Calculations on H2S(ads) on clean Ti(0001) (non-dissociative adsorption, θ = 0.84 nm⁻²) with r²SCAN+rVV10 (remark: the slab's magnetism is unchecked; the slab's magnetism is probably much exaggerated; at best metastable, as a reacted form is lower in r2SCAN+rVV10) yield a shortest S_ads–Ti_surf bond distance of 2.47 Å and a largest S-H bond length change, adsorbed minus free molecule of 0.033 Å.